First-principles data

| Crystal | Space group | System | Functional | Remark | Result |
|---|---|---|---|---|---|
| monoclinic In2AlP2As | Cm | - | HSE06 | - | theoretical largest gap near EF 1.742 eV; theoretical electronic gap between occupied and empty levels 1.742 eV |
| tetragonal Ru5Co3Ge2Si6 | P4mm | Ni(Si) (site 4 of 6), with 8.33% nickel | PBEsol | - | unit-cell parameter a 2.905 angstrom; c 22.61 angstrom; average distance from the dopant site to its 14 nearest neighbors 2.639 angstrom; volume change per atom -0.526 % |
| tetragonal Y2RhAl4Ge2 | I4/mmm | (101) slab, slab thickness = 8.1 Å | PBEsol | - | work function φ 4.00 eV |
| cubic V12GaCoRh2 | Fm-3 | - | r²SCAN | - | mass density 7.457 g/cm3; average nearest-neighbor distance 2.425 angstrom; unit-cell parameter a 9.445 angstrom; average distance from Ga to its 12 nearest neighbors 2.669 angstrom; average distance from Co to its 12 nearest neighbors 2.608 angstrom |
| orthorhombic BaNi2Cu3 | Cmcm | Pd(Ni), 1 out of 8 | r²SCAN | - | D(E) averaged from about 0.4 eV below to about 0.4 eV above EF 0.676 states/eV per atom |
| monoclinic Mg3HgZn2S6 | Cm | - | PBEsol+D3 | - | theoretical largest gap near EF 1.852 eV; theoretical electronic gap between occupied and empty levels 1.852 eV |
| Mg2Cd3S4Te | R3m | - | PET-OMat-S (machine-learned potential) | - | lowest optical-branch frequency at the BZ center (negative for an imaginary mode) 27.44 cm^-1 |
| orthorhombic HfTi3N | Amm2 | - | r²SCAN | - | D(E) averaged from about 0.4 eV below to about 0.4 eV above EF 0.764 states/eV per atom |
| Pt3SSe2Te3 | Cm | - | optB86b-vdW | - | D(E) averaged from about 0.4 eV below to about 0.4 eV above EF 0.331 states/eV per atom |
| tetragonal SrBe2PAs | I4mm | - | PBEsol | - | bulk modulus 71 GPa |
| monoclinic H2MnPCO6 | C2/m | Ge(P), 1 out of 4 | r2SCAN+rVV10 | - | theoretical largest gap near EF 2.005 eV; theoretical electronic gap between occupied and empty levels 0.000 eV |
| IrNi5 | Amm2 | - | LDA | - | net spin moment 0.60 μB/atom |
| FeIr5 | Cm | - | HSE12s | - | net spin moment 0.93 μB/atom |
| BGe5N8 | P1 | far pair | r²SCAN | doubtful: the moment doesn't fit the electron count, so bands are partly filled on this k-mesh | total spin moment ms of the cell 1.5 μ_B; largest on-site spin moment 0.472 μ_B |
| orthorhombic Pt2Pd5Al | Pbam | Pd(Al) (q = 0), cell size N_atoms = 32 | r2SCAN+SOC | - | D(E) averaged from about 0.4 eV below to about 0.4 eV above EF 1.062 states/eV per atom |
| trigonal Ta2Nb | P-3m1 | - | v2-sregTM | - | theoretical Eg 0.00 eV |